Simulation summary

compound & case & method & remark & result \\
\hline
Si–O bond cleavage in the silicon oxynitride cluster model Si(NHSiH$_3$)(OSiH$_3$)(OH)-OSiH$_3$ by HF in aqueous solution & microsolvated by 3 extra waters, 1 mol/L etchant, associative route, not the most favorable path found & r2SCAN-D4/SMD//B3LYP-D4 & this method missed its lab check; a structure keeps a stray imaginary mode & Gibbs energy barrier at 25 °C (largest rise from the reactants or any minimum reached first) 53.0 kJ/mol \\
F⁻-induced Si–N bond scission in SiF$_3$-N(SiH$_3$)$_2$ (a cluster representing silicon nitride) in water & 3 additional explicit H₂O, etchant at 1 mol L⁻¹, associative reaction path & DLPNO-CCSD(T)/CBS//B3LYP-D4 plus ωB97M-V/SMD solvation & this method missed its lab check; ωB97M-V's Si-N barriers are far below those from measured etch rates & Gibbs energy barrier at 25 °C (largest rise from the reactants or any minimum reached first) 76.4 kJ/mol; log10 of the Eyring rate per bond in s⁻¹ (25 °C, 1 mol/L of etchant) -0.6 \\
the aqueous cleavage of the Si-N bond of Si(NHSiH3)3-NH2 (a cluster model of silicon nitride) by water (helped by ethylenediamine) & 3 further explicit waters, etchant at 1 mol/L, associative path & r2SCAN-D4/SMD//B3LYP-D4 & this method missed its lab check; ωB97M-V's Si-N barriers are far below those from measured etch rates & Gibbs energy barrier at 25 °C (largest rise from the reactants or any minimum reached first) 53.8 kJ/mol; log10 of the Eyring rate per bond in s⁻¹ (25 °C, 1 mol/L of etchant) 3.4 \\
the aqueous oxidation of the Si-H bond of Si(SiH3)3-H (a cluster model of silicon) by ClO⁻ & 3 further explicit waters, etchant at 1 mol/L, multistep oxidation & ωB97M-V/SMD//B3LYP-D4 & this method missed its lab check & Gibbs energy barrier at 25 °C (largest rise from the reactants or any minimum reached first) 98.1 kJ/mol; log10 of the Eyring rate per bond in s⁻¹ (25 °C, 1 mol/L of etchant) -4.4; log10 of the second-order Eyring rate constant per bond in L mol⁻¹ s⁻¹ (25 °C, dilute limit) -4.4 \\